Calculated properties

single Co adatom on the Cu(100) surface whose outermost layer is one-quarter Pd; PBEsol (remark: the same calculation in r2SCAN+rVV10 missed its lab check on metal adatoms; the added element's arrangement is assumed); adsorption energy from the free atom (negative if bound): -3.718 eV
In monomer on Ru(10-10); RPBE (remark: the same calculation in r2SCAN+rVV10 missed its lab check on metal adatoms; the program warned about an electronic state; the slab's magnetism may be an artefact); adsorption energy from the free atom (negative if bound): -3.121 eV
Fe monomer on Rh(100); RPBE (remark: the same calculation in r2SCAN+rVV10 missed its lab check on metal adatoms); adsorption energy from the free atom (negative if bound): -4.118 eV
isolated Co atom adsorbed on the bare (10-10) facet of wurtzite ZnO; PBEsol (remark: the same calculation in r2SCAN+rVV10 missed its lab check on metal adatoms; functionals disagree on its spin); adsorption energy from the free atom (negative if bound): -3.033 eV
Ge monomer on Al(100); PBEsol (remark: not checked against measurements); adsorption energy from the free atom (negative if bound): -4.488 eV
lone niobium adatom on monolayer WS2; HSE06+D3(BJ)//r²SCAN+rVV10 (remark: the same calculation in r2SCAN+rVV10 missed its lab check on metal adatoms; the adatom is metastable, as it's lower once it enters or rearranges the surface); adsorption energy from the free atom (negative if bound): -2.270 eV
a single Co adatom on Ta(110) with Si in a quarter of its top layer; RPBE (remark: the same calculation in r2SCAN+rVV10 missed its lab check on metal adatoms; the adatom is metastable, as it's lower once it enters or rearranges the surface; probably depends on the cell's size; the added element's arrangement is assumed); adsorption energy from the free atom (negative if bound): -4.537 eV
a single Sb adatom on Pd(111); PBEsol (remark: not checked against measurements); adsorption energy from the free atom (negative if bound): -5.043 eV
single cobalt adatom on molybdenum (110) subjected to 3% in-plane biaxial compression; r²SCAN+rVV10 (remark: this method missed its lab check on metal adatoms; functionals disagree on its spin); adsorption energy from the free atom (negative if bound): -4.200 eV
Ag adatom on bare RuAl(110); rev-vdW-DF2 (remark: the same calculation in r2SCAN+rVV10 missed its lab check on metal adatoms); adsorption energy from the free atom (negative if bound): -2.557 eV
S monomer on Ag(100); RPBE (remark: not checked against measurements); adsorption energy from the free atom (negative if bound): -3.599 eV
P adatom on bare GaN(10-10); r²SCAN+rVV10 (remark: not checked against measurements); adsorption energy from the free atom (negative if bound): -2.875 eV